NiSi (space group Pnma), randomly placed Nb atoms on Ni sites, 6.2 per 100 lattice sites, or 12% of the Ni sites by LDA on PBEsol geometries (remark: a cell changed shape, which a film might not allow; not fully relaxed) → density of states at the Fermi level 0.36 states/(eV atom)
AlCu₃ (space group Pmmn), isolated [001] wire in vacuum, 0.98 nm in diameter,, a shorter than b, 28 atoms per repeat, as Al₇Cu₂₁ by r²SCAN → density of states at the Fermi level 0.262 states/(eV atom)
Ti (space group P6₃/mmc), suspended (0001)-oriented film, 3.01 nm in thickness,, number of atomic layers N = 13 by r²SCAN (remark: magnetic here, unlike the bulk, perhaps spuriously; functionals differ widely on its moments) → density of states at the Fermi level 0.798 states/(eV atom)
Rh (space group Fm-3m), randomly placed V atoms on Rh sites, 2.9 per 100 lattice sites by r²SCAN on PBEsol geometries → density of states at the Fermi level 1.1 states/(eV atom)
ScAl₃ (space group Pm3̄m), rhenium atoms randomly occupying aluminum lattice sites, Al-site fraction 16%, overall site fraction 12.0/100 by LDA on PBEsol geometries → density of states at the Fermi level 0.46 states/(eV atom)
AlSc (space group Pm3̄m), isolated [110] wire in vacuum, 1.36 nm in diameter,, 36-atom Al₁₈Sc₁₈ repeat unit by RPBE on rescaled r²SCAN geometries (remark: functionals differ widely on its moments) → density of states at the Fermi level 0.657 states/(eV atom)
IrAl₃ (space group P6₃/mmc), suspended (101̄0)-oriented film, 0.46 nm in thickness,, 4-layer slab, Al-terminated on both sides by RPBE on rescaled r²SCAN geometries (remark: partly reconstructed from the ideal cut) → density of states at the Fermi level 0.433 states/(eV atom)
Ni2Al3 (space group P-3m1), randomly placed F atoms on Ni sites, 6.0 per 100 lattice sites, or 15% of the Ni sites by GGA-PBEsol (remark: many defects may have changed form on relaxing) → density of states at the Fermi level 0.26 states/(eV atom)
OsSi (space group Pm3̄m), suspended (110)-oriented film, 2.91 nm in thickness,, number of atomic layers N = 14 by r²SCAN → density of states at the Fermi level 0.231 states/(eV atom)
TiSi₂ (space group Fddd), ruthenium atoms randomly occupying titanium lattice sites, Ti-site fraction 36%, overall site fraction 11.9/100 by LDA on PBEsol geometries → density of states at the Fermi level 0.35 states/(eV atom)
Ti₇₂B₁₈N₁₀ in amorphous form, from a melt-quench simulation by GGA-PBEsol (remark: a learned potential made the glass) → density of states at the Fermi level 0.97 states/(eV atom)
Mo₂N (space group I4₁/amd), suspended (101)-oriented film, 1.12 nm in thickness,, 18-layer slab, Mo-terminated on both sides, surface layer 0.94 Å above the next Mo/N layer before relaxation by PBEsol on rescaled r²SCAN geometries → density of states at the Fermi level 0.695 states/(eV atom)
Ta₂N (space group P3̄m1), suspended (011̄1)-oriented film, 1.87 nm in thickness,, 24 atomic layers thick, Ta surface and N subsurface layers on each side, 0.18 Å apart before relaxation by r²SCAN → density of states at the Fermi level 0.551 states/(eV atom)
TiN (space group Fm-3m), free-standing 1.06 nm thick (100) film, 5 atomic layers, with 5.6 H atoms/nm² adsorbed in an ordered layer on the top face by r²SCAN (remark: the adsorbed layer is unstable against desorbing as molecules) → density of states at the Fermi level (per atom of the conductor) 0.392 states/(eV atom)
Cu (space group Fm3̄m), palladium atoms randomly occupying copper lattice sites, concentration of 25.0 per 100 host sites by GGA-PBEsol → density of states at the Fermi level 0.34 states/(eV atom)
OsAl (space group Pm-3m), randomly placed Os atoms on Al sites, 6.1 per 100 lattice sites, or 12% of the Al sites, begun with parallel moments by GGA-PBEsol (remark: relaxed without spin) → density of states at the Fermi level 0.69 states/(eV atom)
Ti₇₂N₁₈O₁₀ in amorphous form, from a melt-quench simulation by GGA-PBEsol (remark: a learned potential made the glass) → density of states at the Fermi level 0.87 states/(eV atom)
Ta (space group Im3̄m), iodine atoms randomly occupying tantalum lattice sites, concentration of 6.0 per 100 host sites by GGA-PBEsol → density of states at the Fermi level 1.1 states/(eV atom)